Simulation summary

Compound  Space group  Functional  Calculated band gap [eV]
tetragonal B2CSe  I-42d  sX-LDA  1.3